DFT results

compound, system, functional, remark, relaxed depth of the retained Br below the topmost host atom (negative if above) [Å], distance from the Br that stays to the nearest H atom (after relaxing) [Å], "number of unrestored bonds in the slab between the remaining atoms, after relaxing"
a-Si3N4 with F and NH after structural rearrangement, "one impact of a neutral 25 eV Br atom, incident along the surface normal, on a trajectory passing 1.77 Å from the H atom 0.7 Å above the top and 1.30 Å from the N atom at the top, substrate at 0 K", r²SCAN molecular dynamics, "not checked against measurements; a longer run might end differently; one trajectory, not a mean; a learned potential made the glass", -1.6, 2.56, 0.00